Sr5In5Si [P-6m2, No. 187] was studied in r²SCAN, where its shear modulus equals 14.1 GPa, its Young's modulus equals 37.3 GPa, its Poisson ratio equals 0.32, its density equals 4.92 g/cm³, its hydrostatic bulk modulus equals 34.8 GPa and its universal anisotropy index equals 0.13.
Y2CoRhZn [Imm2] was studied in r²SCAN, where its shear modulus equals 33.7 GPa, its Young's modulus equals 90.4 GPa, its Poisson ratio equals 0.34, its density equals 6.99 g/cm³, its hydrostatic bulk modulus equals 94.8 GPa and its universal anisotropy index equals 0.36.
CrGa2Sb2 [Ibam, No. 72] was studied in r²SCAN, where its shear modulus equals 57.2 GPa, its Young's modulus equals 137 GPa, its Poisson ratio equals 0.20, its density equals 6.96 g/cm³, its hydrostatic bulk modulus equals 76.5 GPa and its universal anisotropy index equals 0.25.
Within r²SCAN, Zr5NiZn4 [P4/mmm, No. 123] is found to have a shear modulus of 42.8 GPa, a Young's modulus of 115 GPa, a Poisson ratio of 0.34, a density of 7.17 g/cm³, a hydrostatic bulk modulus of 117 GPa and a universal anisotropy index of 0.86.
Within r²SCAN, Ca4Ag3Ga [Pmm2] is found to have a shear modulus of 15.4 GPa, a Young's modulus of 40.7 GPa, a Poisson ratio of 0.32, a density of 4.33 g/cm³, a hydrostatic bulk modulus of 36.3 GPa and a universal anisotropy index of 1.1.
Within r²SCAN, Ni6RuCu [P4/mmm, No. 123] is found to have a shear modulus of 91.7 GPa, a Young's modulus of 240 GPa, a Poisson ratio of 0.31, a density of 9.62 g/cm³, a hydrostatic bulk modulus of 212 GPa and a universal anisotropy index of 1.1.
Li2AgAl [F-43m, No. 216] was studied in r²SCAN, where its shear modulus equals 30.3 GPa, its Young's modulus equals 76.6 GPa, its Poisson ratio equals 0.26, its density equals 4.00 g/cm³, its hydrostatic bulk modulus equals 53.8 GPa and its universal anisotropy index equals 2.4.
Zr3TaZn8 [R3m] was studied in r²SCAN, where its shear modulus equals 78.4 GPa, its Young's modulus equals 195 GPa, its Poisson ratio equals 0.24, its density equals 8.44 g/cm³, its hydrostatic bulk modulus equals 125 GPa and its universal anisotropy index equals 0.00.